Simulation summary

Ag3Cu4 (I4/mmm), (100) surface, 5.7 Å film by HSE12s => DOS within ~0.2 eV of E$_{F}$ 0.279 states/eV per atom
YTiIr2Al (I-4m2), (100) surface, 4.0 Å film by HSE (remark: doubtful) => DOS within ~0.2 eV of E$_{F}$ 0.486 states/eV per atom
YScSb2, (001) film, about 8 Å thick ({110} on the underlying cubic axes) by rMS-RPBEl => DOS within ~0.2 eV of E$_{F}$ 0.244 states/eV per atom
RuIr$_{3}$Co, (001)-cut slab, about 10 Å thick (on the ordered crystal's own axes), with Cu for the outermost Ir by GGA-PBEsol => DOS within ~0.2 eV of E$_{F}$ 1.339 states/eV per atom, spin polarisation in the vicinity of the Fermi level 3.23 %, largest atomic spin magnetic moment 1.449 Bohr magnetons
La$_{3}$Ni$_{4}$Si$_{2}$(010) (C2/m), 4.0 Å film by GGA-PBEsol => DOS within ~0.2 eV of E$_{F}$ 0.859 states/eV per atom
Co$_{2}$AlSi, (110)-cut slab, about 8 Å thick (on the ordered crystal's own axes), with Ga for the outermost Al by GGA-PBEsol => DOS within ~0.2 eV of E$_{F}$ 0.690 states/eV per atom, spin polarisation in the vicinity of the Fermi level -30.39 %, largest atomic spin magnetic moment 0.498 Bohr magnetons
Y$_{7}$Pd$_{2}$S$_{2}$, (010)-cut slab, about 15 Å thick (on the ordered crystal's own axes), with Bi for the outermost Y by GGA-PBEsol => DOS within ~0.2 eV of E$_{F}$ 1.024 states/eV per atom
FePd$_{2}$Ni$_{6}$(010) (C2/m), 3.6 Å film by HSE03 => DOS within ~0.2 eV of E$_{F}$ 0.256 states/eV per atom, spin polarisation in the vicinity of the Fermi level -9.52 %, largest atomic spin magnetic moment 3.498 Bohr magnetons